DFT results

compound & system & functional & remark & ⁷¹Ga QCC (C_Q) [MHz] \\
\hline
amorphous InGaZnO4 of low density (5.53 g/cm³) & Ga atom (bonded to 4 O; 2.88 Å from the defect) at an O vacancy (charge 0; the missing O was bonded to 2 In and 1 Ga; nearest metals In at 1.9 Å, In at 2.0 Å, Ga at 2.9 Å, Zn at 3.9 Å and Zn at 4.0 Å) & LAK on r²SCAN geometries & such values missed their lab check; a learned potential made the glass & 32.8 \\